Formula	Space group	Theory	Result
Ba5Si2N6	P212121	DFT (r2SCAN)	hole mass (along c) 4.9 m_e; hole mass (along b) 5.2 m_e; hole mass (along a) 7.0 m_e
Tl2Sr(SeO4)2	R-3m	DFT (r2SCAN)	hole mass (in the ab plane) 4.8 m_e; hole mass (along c) 3.3 m_e
1T-Gd2CCl2	-	r2SCAN+rVV10	hole mass (in the ab plane) 1.2 m_e
TlTbMgBr6	P-31c	r2SCAN+rVV10	hole mass (in the ab plane) 1.0 m_e; hole mass (along c) 0.67 m_e
C5H8N2O2	Pnma	r2SCAN+rVV10	hole mass (along b) 1.8 m_e; hole mass (along a) 3.5 m_e; hole mass (along c) 36 m_e
Cs3Sc2NpTe6	C2/m	r2SCAN+rVV10	hole mass (along b) 0.77 m_e; hole mass (along a) 1.2 m_e; hole mass (normal to the ab plane) 8.5 m_e
C13H22O	P2_1	r2SCAN+rVV10	hole mass (along a) 3.5 m_e; hole mass (along b) 18 m_e
BaCu2V2O8	I-42d	DFT (r2SCAN)	hole mass (in the ab plane) 18 m_e; hole mass (along c) 23 m_e
Sr2MgBiSb	Cmc2_1	r2SCAN+rVV10	hole mass (along c) 0.27 m_e; hole mass (along b) 0.73 m_e; hole mass (along a) 1.1 m_e
RbAgCO3	Ibca	DFT (r2SCAN)	hole mass (along b) 3.2 m_e; hole mass (along a) 8.2 m_e; hole mass (along c) 11 m_e
RuGa2	Fddd	DFT (r2SCAN)	hole mass (along a) 0.13 m_e; hole mass (along c) 0.27 m_e; hole mass (along b) 0.30 m_e
Pb2PuO5	C2/m	DFT (r2SCAN)	hole mass (along b) 25 m_e
K3Tl3CaBr8	R-3m	r2SCAN+rVV10	hole mass (in the ab plane) 2.3 m_e; hole mass (along c) 0.64 m_e
AgCoO3	P-1	r2SCAN+U	hole mass (at 19° from [1−11]) 1.3 m_e; hole mass (at 5° from b) 3.1 m_e; hole mass (at 7° from [10−1]) 5.6 m_e
MoO2IBr	Cc	r2SCAN+rVV10	hole mass (along c) 0.56 m_e; hole mass (normal to the bc plane) 0.94 m_e; hole mass (along b) 17 m_e
MgCoO3	P-1	r2SCAN+U	hole mass (at 15° from the normal to the bc plane) 1.9 m_e; hole mass (at 20° from the normal to the ac plane) 3.7 m_e; hole mass (at 5° from c) 8.3 m_e